First-principles data

crystal	space group	method	result
C8H20Cl4MoO2	P21/c	r²SCAN+rVV10	site-resolved magnetic moment (Mo) 1.11 Bohr magnetons
Zr8MoSn2	Immm	DFT-r2SCAN	ρλ figure of merit along the worst transport axis 29.7 ×10⁻¹⁶ Ω m²; degree of transport spin polarisation -2 %
Ca3(SeO3)2Cl2	C2	DFT-r2SCAN	Vzz at the Se nucleus -36.4 ×10²¹ V/m²; η of the EFG at Se 0.12; Vzz at the Cl nucleus 2.60 ×10²¹ V/m²; η of the EFG at Cl 0.76; modulus of the chlorine nuclear quadrupole coupling e²Qq/h 5.15 MHz; maximum chlorine nuclear quadrupole resonance (NQR) frequency 2.81 MHz
MgMn2Fe2(PO4)4	Pm	r²SCAN+U	mh* (∥ b) 2.7 m₀
Ni9Zn2Sn	P4/mmm	DFT-r2SCAN	mean net atomic charge of Ni from Bader analysis -0.14 e; mean net atomic charge of Zn from Bader analysis 0.32 e; mean net atomic charge of Sn from Bader analysis 0.59 e
La2Pt3P	Fmmm	DFT-r2SCAN	11 component of the elastic stiffness tensor in Voigt notation 141 GPa; 12 component of the elastic stiffness tensor in Voigt notation 74.2 GPa; 13 component of the elastic stiffness tensor in Voigt notation 81.6 GPa; 22 component of the elastic stiffness tensor in Voigt notation 202 GPa; 23 component of the elastic stiffness tensor in Voigt notation 136 GPa; 33 component of the elastic stiffness tensor in Voigt notation 192 GPa
Pd7Al2Sn	I4/mmm	DFT-r2SCAN	N(EF) including spin-orbit coupling 0.26 per eV per atom
Co2Ni5Ir	Immm	DFT-r2SCAN	D(EF) 1.12 per eV per atom
Ba2Cu3O6	P2/m	DFT-HSE06	maximum magnitude of the atomic-sphere moment μ(Cu) 0.70 Bohr magnetons
AgSeS	P2/m	DFT-r2SCAN	ρλ figure of merit along the worst transport axis 17.5 ×10⁻¹⁶ Ω m²
Mg5Ga2Al	P63/mmc	DFT-r2SCAN	Bader volume averaged over Mg sites 8.5 Å³; Bader volume averaged over Ga sites 45.3 Å³; Bader volume averaged over Al sites 34.9 Å³
Na2SrPbBr6	R3	r²SCAN+rVV10	dNN(Na–Br) 2.89 Å; dNN(Pb–Br) 3.02 Å; dNN(Sr–Br) 3.02 Å
bischofite (MgCl2·6H2O)	-	r²SCAN+rVV10	mh* (∥ b) 1.8 m₀; mh* along a 8.7 m₀
RuAgAs	P4/nmm	DFT-r2SCAN	electron occupation of the 4d subshell per ruthenium atom 7.4; barycentre of the filled part of the Ru 4d band referenced to the Fermi energy -2.37 eV; electron occupation of the 4d subshell per silver atom 9.8; barycentre of the filled part of the Ag 4d band referenced to the Fermi energy -4.67 eV; electron occupation of the 4s subshell per arsenic atom 1.6; barycentre of the filled part of the As 4s band referenced to the Fermi energy -12.02 eV
CoTa2O6	P321	r²SCAN+U	valence band edge splitting ΔEv between spin channels 0.01 eV; spin splitting between the conduction band edges 0.01 eV
HfRuRhGa	F-43m	DFT-r2SCAN	modulus of rigidity (G) 108 GPa; E 277 GPa; Poisson's ratio 0.29; density 12.4 g/cm3; K 216 GPa; universal anisotropic index 0.00